First-principles data

The (001) facet of Sr2P (space group Fd-3m) (film thickness 12.5 Å) was studied in optB88-vdW, where its DOS within ~0.2 eV of E_F equals 0.484 states/eV per atom.

Within HSE, the (010) surface of ScTiN (space group Pnma) (9.4 Å film) is found to have a DOS within ~0.2 eV of E_F of 0.510 states/eV per atom.

Within GGA-PBEsol, the (110) facet of CuRh4Zr5 (space group P4/mmm) (film thickness 9.3 Å) is found to have a DOS within ~0.2 eV of E_F of 0.836 states/eV per atom.

Within HSE03, the (101) facet of PdRh4Ta5 (space group P4/mmm) (film thickness 5.6 Å) (remark: doubtful) is found to have a DOS within ~0.2 eV of E_F of 0.715 states/eV per atom.

Within optB88-vdW, Pd2Ti (space group I4/mmm) is found to have a DOS within ~0.2 eV of E_F of 0.674 states/eV per atom and a Fermi velocity averaged over the Fermi surface of 3.265 10⁵ m/s.

A (10-10) slab of V2Nb4C3 (~9 Å thick ({11-20} of the parent hexagonal lattice), outermost Nb replaced by Ta) was studied in HSE, where its DOS within ~0.2 eV of E_F equals 0.330 states/eV per atom, its spin polarisation near the Fermi level equals -1.58 % and its highest spin moment of any atom equals 1.204 μ_B.

D022 TaNi3 (space group I4/mmm) was studied in HSE, where its DOS within ~0.2 eV of E_F equals 0.262 states/eV per atom and its Fermi velocity averaged over the Fermi surface equals 6.298 10⁵ m/s.

Ni2SrSi (space group Pmmn) was studied in HSE, where its DOS within ~0.2 eV of E_F equals 0.253 states/eV per atom.